First-principles data

At the SCAN+rVV10 level, monoclinic Sr₂CdB₂O₆ [C2/m, No. 12] (remark: doubtful) shows a hole effective mass (harmonic mean over directions) of 1.612 m₀.
At the rSCAN level, trigonal ordered Mg₀.₅Hg₀.₅BeTe₂ [P3m1, No. 156] shows a hole effective mass (harmonic mean over directions) of 0.291 m₀.
According to DFT-PBEsol, rhombohedral Y₂Sc₃N₅ [R3m, No. 160] (remark: doubtful) has a hole effective mass (harmonic mean over directions) of 1.719 m₀.
According to TASK, tetragonal ordered In₀.₈Al₀.₂Sb [I4̄m2, No. 119] has a hole effective mass (harmonic mean over directions) of 0.103 m₀.
According to r2SCAN+SOC, tetragonal Fr₂SnCl₄ [I4/mmm, No. 139] has a hole effective mass (harmonic mean over directions) of 0.224 m₀.
At the optB88-vdW level, tetragonal CsBaSb [P4/nmm, No. 129] shows a hole effective mass (harmonic mean over directions) of 0.935 m₀.
According to DFT-r2SCAN, tetragonal Na₂LiNbS₄ [P4̄2m, No. 111] (remark: doubtful) has a hole effective mass (harmonic mean over directions) of 3.563 m₀.
According to AM05, tetragonal BeAl₂SiAs₄ [I4̄2m, No. 121] has a hole effective mass (harmonic mean over directions) of 0.242 m₀.
According to DFT-r2SCAN, orthorhombic MgYNO [Pmc2₁, No. 26] (remark: doubtful) has a hole effective mass (harmonic mean over directions) of 0.570 m₀.
At the DFT-r2SCAN level, trigonal Ca₂CdP₂ [P3m1, No. 156] shows a hole effective mass (harmonic mean over directions) of 0.419 m₀.
At the DFT-r2SCAN level, trigonal ordered AlP₀.₇₅As₀.₂₅ [P3m1, No. 156] shows a hole effective mass (harmonic mean over directions) of 0.395 m₀.
According to r2SCAN+D3(BJ), orthorhombic ordered Ba₀.₅Sr₀.₅MgSe₀.₅S₁.₅ [Pmm2, No. 25] has a hole effective mass (harmonic mean over directions) of 0.601 m₀ and a largest normal-mode wavenumber at the simulation cell's Brillouin-zone center of 358.0 cm-1.
According to WC, rhombohedral ScGaO₃ [R3̄c, No. 167] has a hole effective mass (harmonic mean over directions) of 1.020 m₀.
At the MS2 level, hexagonal RbSrCO₃F [P6̄m2, No. 187] (remark: doubtful) shows a hole effective mass (harmonic mean over directions) of 2.055 m₀.
According to DFT-r2SCAN, cubic LiZrIrSn [F4̄3m, No. 216] has a hole effective mass (harmonic mean over directions) of 0.637 m₀.
At the mBEEF level, trigonal Li₂SrS₂ [P3̄m1, No. 164] shows a hole effective mass (harmonic mean over directions) of 0.724 m₀.
At the LAK level, Cs2AgRhH6 [P-3m1] shows a hole effective mass (harmonic mean over directions) of 1.760 m₀.
At the DFT-r2SCAN level, trigonal LiRhS₂ [P3̄m1, No. 164] shows a hole effective mass (harmonic mean over directions) of 1.222 m₀.
At the DFT-r2SCAN level, Na2HgSiS4 [I-42m] shows a hole effective mass (harmonic mean over directions) of 1.334 m₀.
At the r2SCAN+rVV10 level, monoclinic Ca₂PbSnO₆ [P2₁/c, No. 14] (remark: doubtful) shows a hole effective mass (harmonic mean over directions) of 2.053 m₀.
At the r2SCAN+D4 level, monoclinic ordered SiTe₀.₅S₁.₅ [Cm, No. 8] (remark: doubtful) shows a hole effective mass (harmonic mean over directions) of 1.900 m₀.
According to TASK, tetragonal Li₂BaTiO₄ [I4̄2m, No. 121] has a hole effective mass (harmonic mean over directions) of 1.370 m₀.
At the optB88-vdW level, trigonal ordered Rb₀.₅Li₀.₅AgTe [P3̄m1, No. 164] shows a hole effective mass (harmonic mean over directions) of 0.225 m₀.
According to TASK, Pb4S3Se [I4/mmm] has a hole effective mass (harmonic mean over directions) of 0.164 m₀.